1. amorphous InGaZnO_x (In/Ga/Zn molar ratio 2/1/1), O atom (bonded to 3 In and 1 Ga; 2.73 Å from the defect) at interstitial H (charge +1; as a hydroxyl; nearest metals Ga at 2.3 Å, In at 2.4 Å, Ga at 2.5 Å, Ga at 2.8 Å and In at 3.0 Å): HSE06 on r2SCAN geometries (remark: such values missed their lab check; a learned potential made the glass) quadrupole coupling C_Q of ¹⁷O -1.97 MHz
2. low quartz (silicon dioxide), Be(Si) defect: r2SCAN with HSE06 band edges + a polaron self-interaction correction (remark: an unsure finite-size correction; such peaks were too low in GaN) emission peak if radiative (electron capture at charge -1) 1.97 eV
3. orthorhombic Pca2_1 HfO2:Y (6.25% of cation sites) with compensating vacancies on 1.56% and additional uncompensated vacancies on 1.56% of the O sites, stress-free cell, one SQS of composition Hf30Y2O62, uniform +P to -P reversal, polar ↔ spacer layers: DFT-PBEsol (remark: the same calculation in r2SCAN+rVV10 missed its lab check; real films switch at far lower fields) intrinsic coercive field from the path's steepest slope (forward) 14.0 MV/cm, intrinsic coercive field from the path's steepest slope (backward) 9.4 MV/cm
4. HCS + H⁺ + 2e⁻ channel in the electron ionization of gas-phase H2CS: B2GP-PLYP-D3(BJ)//ωB97X-D3(BJ) (remark: not checked against measurements) thermochemical threshold energy at 0 K 17.38 eV
5. the aqueous cleavage of the Si-Si bond of Si(OH)3-SiH3 (a cluster model of silicon) by F⁻, 2 further explicit waters, etchant at 1 mol/L, associative path: PBE0-D3(BJ)/SMD//B3LYP-D4 (remark: this method missed its lab check) Gibbs energy of the reactant complex relative to the separated reactants (25 °C) -3.3 kJ/mol, Gibbs energy of the first transition state relative to the separated reactants (Si-F forms, 25 °C) 31.4 kJ/mol, Gibbs energy of the first intermediate relative to the separated reactants (adduct, 25 °C) 16.8 kJ/mol, Gibbs energy of the second transition state relative to the separated reactants (Si-Si breaks, 25 °C) 40.4 kJ/mol, Gibbs energy of the second intermediate relative to the separated reactants (with the bond broken and a new group on the center, 25 °C) 9.6 kJ/mol, Gibbs energy of the third transition state relative to the separated reactants (H transfer, 25 °C) 9.7 kJ/mol
6. germanium-I, V(Ge) defect, at the measured lattice, charge -1, spin 1/2, about Cs symmetry, nucleus: Ge with 4 Ge at 2.45 to 2.47 Å, 4.21 Å from the atom with the most spin: DFT-HSE06 (remark: probably depends on the cell's size; sensitive to the k-mesh; rough, as it's sensitive to the k-mesh; the isotropic part lacks core polarization) isotropic ⁷³Ge hyperfine coupling a -9.55 MHz, axial ⁷³Ge hyperfine coupling b (A∥ = a + 2b) -2.14 MHz
7. a free-standing (001) film of 6 cation layers cut from polar orthorhombic (Pca21) Hf0.5Zr0.5O2, polar axis c, Hf and Zr in alternate planes, 1×2 cell, with 1 × (O²⁻ added on the positive face and O²⁻ taken off on the negative face) per 53 Å² cell: HSE06 on r2SCAN+rVV10 geometries (remark: this method missed its lab check; it may have no barrier to the lower form; only metastable; the k-mesh can miss a band edge) ionisation energy (from the bulk band edge, polarization's positive face) 8.28 eV, ionisation energy (from the bulk band edge, polarization's negative face) 8.89 eV
8. amorphous In-Zn-O with In:Zn = 5:1, O atom (bonded to 3 In; 3.20 Å from the defect) at an O vacancy holding one H (charge +1; as H on metal; the missing O was bonded to 3 In and 1 Zn; nearest metals In at 2.0 Å, Zn at 2.5 Å, In at 2.6 Å, In at 2.8 Å and In at 3.0 Å): DFT-r2SCAN (remark: such values missed their lab check; a learned potential made the glass) quadrupole coupling C_Q of ¹⁷O 5.04 MHz, field-gradient asymmetry η 0.51